formula; space group; method; result
lithium calcium aluminum silicide (Li2CaAl2Si2); R-3m, no. 166; r²SCAN; "mass per unit volume 2.16 g/cc; formation energy ΔEcp relative to the most competing phases 8 meV atom⁻¹; crystal binding energy relative to isolated atoms 3.46 eV per atom; DOS(EF) 0.15 per eV per atom"
titanium tantalum oxide (TiTaO4); I41md, no. 109; r²SCAN+U; "mass per unit volume 7.09 g/cc; formation energy ΔEcp relative to the most competing phases -46 meV atom⁻¹"
Cu2CoO4; Fd-3m; r²SCAN+U+rVV10; "mass per unit volume 5.95 g/cc; formation energy ΔEcp relative to the most competing phases 82 meV atom⁻¹; DOS(EF) 0.03 per eV per atom"
Sr2GaN; Cmcm; r²SCAN; "mass per unit volume 4.39 g/cc; formation energy ΔEcp relative to the most competing phases 140 meV atom⁻¹; crystal binding energy relative to isolated atoms 3.35 eV per atom; DOS(EF) 0.40 per eV per atom"
GdZnSn intermetallic; P63/mmc, no. 194; r²SCAN; "mass per unit volume 8.01 g/cc; crystal binding energy relative to isolated atoms 3.51 eV per atom; DOS(EF) 0.498 per eV per atom"
Sb4Se3SI4; Pm, no. 6; r²SCAN+rVV10; "mass per unit volume 5.54 g/cc; formation energy ΔEcp relative to the most competing phases 2 meV atom⁻¹; crystal binding energy relative to isolated atoms 2.72 eV per atom"
sodium platinum aluminum oxide (NaPtAlO4); Imma, no. 74; r²SCAN+rVV10; "mass per unit volume 6.65 g/cc; formation energy ΔEcp relative to the most competing phases 5 meV atom⁻¹; crystal binding energy relative to isolated atoms 5.13 eV per atom"
lithium tin vanadium oxide (Li4Sn3V5O16); P1, no. 1; r²SCAN+U+rVV10; "mass per unit volume 4.96 g/cc; formation energy ΔEcp relative to the most competing phases 65 meV atom⁻¹"